Computed values

Task: estimate the DFT (r2SCAN) result for Ga₂ZnTi₆ [C2/m].
Answer: electrons per atom (filled shells, Ga 4p) 2.7 and band centre from the Fermi level (filled shells, Ga 4p) -2.59 eV

Q: What does DFT (r2SCAN) give for InNbSeS [P3m1]?
A: The colour CIELAB (L*) is 68, the colour CIELAB (a*) is 4, the colour CIELAB (b*) is -4 and the colour CIELAB (C*) is 6.

Task: estimate the DFT (r2SCAN) result for AlPd₅Zr [P4/mmm].
Answer: colour CIELAB (L*) 82, colour CIELAB (a*) -1, colour CIELAB (b*) -4 and colour CIELAB (C*) 4

Task: estimate the r2SCAN+rVV10 result for PtCo₅Se₁₂ [C2/m].
Answer: electrons per atom (filled shells, Co 3d) 7.7, band centre from the Fermi level (filled shells, Co 3d) -1.67 eV, electrons per atom (filled shells, Pt 5d) 8.4, band centre from the Fermi level (filled shells, Pt 5d) -4.07 eV, electrons per atom (filled shells, Se 4p) 4.3 and band centre from the Fermi level (filled shells, Se 4p) -3.38 eV

Task: estimate the DFT (r2SCAN) result for Hg₂GeSiP₄ [I-4].
Answer: elastic constant (C16) 0.6 GPa

Task: estimate the DFT (r2SCAN) result for TiNbMn2 [Fm-3m].
Answer: magnetisation 0.13 T and spin polarisation at Fermi level -44 %

Q: What does DFT (r2SCAN) give for Ir₃La₆P [P2₁/m]?
A: The states at Fermi level with spin-orbit coupling is 0.54 per eV per atom and the cohesive energy with spin-orbit coupling is 5.45 eV/atom.

Task: estimate the r2SCAN + SOC result for VS2 [Fmm2].
Answer: orbital moments (spins along a, V) -0.004 μB and orbital moments (spins along c, V) -0.004 μB

Task: estimate the DFT (r2SCAN) result for Ga2AsS4 [P4/nnc].
Answer: volume 22.6 Å³ per atom

Q: What does DFT (r2SCAN) give for CuPdRh₂Sc₄ [R-3m]?
A: The field gradient Vzz (Cu) is 0.15 ×10²¹ V/m², the field gradient's asymmetry (Cu) is 0.00, the quadrupole coupling size (Cu) is 0.807 MHz and the highest NQR line (Cu) is 0.404 MHz.

Q: What does DFT (r2SCAN) give for Rh₄Cu₃BaO₁₂ [Im-3]?
A: The formation energy is -1.09 eV per atom.

Task: estimate the DFT (r2SCAN) result for Au8InSi2 [C2/m].
Answer: states at the Fermi level 0.28 per eV per atom

Task: estimate the DFT (r2SCAN) result for V3GeC [Cmcm].
Answer: colour CIELAB (L*) 77, colour CIELAB (a*) 1, colour CIELAB (b*) 5 and colour CIELAB (C*) 5

Task: estimate the DFT (r2SCAN) result for MgY₅La₆ [Immm].
Answer: nearest neighbours (La–Mg) 3.55 Å and nearest neighbours (La–Y) 3.57 Å

Task: estimate the r2SCAN shifted to the HSE06 gap result for Zr₃HgRb₂O₈ [R3m].
Answer: onset of direct absorption at 1 per μm 3.95 eV, calculated onset above band gap 0.03 eV, onset of direct absorption at 10 per μm 4.30 eV, direct absorption at 589 nm 0.00 per μm and efficiency of an ideal solar cell 0.5 μm thick by direct absorption 0.0 %

Q: What does DFT (r2SCAN) give for Sn₃PdV₁₂ [Pmmm]?
A: The states at the Fermi level per eV per atom of its element (V 3d) is 1.13, the states at the Fermi level per eV per atom of its element (Pd 4d) is 0.32, the states at the Fermi level per eV per atom of its element (Sn 5s) is 0.013 and the states at the Fermi level per eV per atom of its element (Sn 5p) is 0.17.

Task: estimate the DFT (r2SCAN) result for ZnAu₆Ti₅ [Immm].
Answer: nearest neighbours (Au–Zn) 2.65 Å and nearest neighbours (Ti–Au) 2.74 Å

Q: What does DFT (r2SCAN) give for La₂O₂Se [P-3m1]?
A: The quadrupole coupling size (O) is 0.837 MHz, the highest NQR line (O) is 0.251 MHz, the field gradient Vzz (Se) is 4.28 ×10²¹ V/m² and the field gradient's asymmetry (Se) is 0.00.

Task: estimate the DFT (r2SCAN) result for AlBe₄Fe [F-43m].
Answer: volume 9.1 Å³ per atom

Q: What does DFT (r2SCAN) give for cubic Laves phase Ru₂La?
A: The unscreened plasma energy of free electrons is 3.17 eV, the lowest plasmon is 10.79 eV, the plasmonic quality −ε1/ε2 at 633 nm is 0.55, the sunlight absorbed by an opaque piece is 32 %, the daylight through a 10 nm film is 19 % and the mean interband ε2 from 800 to 2500 nm is 71.

Task: estimate the DFT (r2SCAN) result for Pt₆PdV [P4/mmm].
Answer: nearest neighbours (Pt–Pt) 2.72 Å, nearest neighbours (V–Pt) 2.72 Å and nearest neighbours (Pd–Pt) 2.76 Å

Q: What does r2SCAN+rVV10 give for AlMnSr₂Te₅ [Cmc2₁]?
A: The magnetic moment is 0.44 μB per atom.

Task: estimate the DFT (r2SCAN) result for Ni₂CaAs₂ [I4/mmm].
Answer: nearest neighbours (Ni–As) 2.34 Å and nearest neighbours (Ca–As) 3.15 Å

Q: What does r2SCAN shifted to the HSE06 gap give for AmRb₂P₄O₁₂ [I-4]?
A: The refractive index at long wavelengths is 1.61, the electronic permittivity is 2.59, the refractive index at 589 nm is 1.64, the birefringence at long wavelengths is 0.011, the birefringence at 589 nm is 0.015 and the onset of direct absorption at 1 per μm is 3.54 eV.